Computed values

[r2SCAN+rVV10] amorphous WO3 with 4.1 × 10¹⁴ OH/cm² (model of W native oxide), HfCl4 adsorbed on a full inhibitor layer of (dimethylamino)trimethylsilane (bound by SiMe3(NMe2) + H* → SiC3H9* + C2H7N; 2.7 per nm²), less one molecule per cell,, supercell area of 1.46 nm² (remark: one patch of a glass that a learned potential made): closest Hf···O contact, Hf of the molecule to O of the surface = 2.20 angstrom, z-position of the precursor Hf relative to the top heavy atom of the undisturbed layer = -0.2 angstrom, net molecular charge in the adsorbed state (Bader partitioning) = -0.04 e